We ran r²SCAN on a P dopant on a S site (site 3 of 3) in Pb6S5Se (space group #47) (1-in-10 replacement) and found that its substitution energy is 2.03 eV.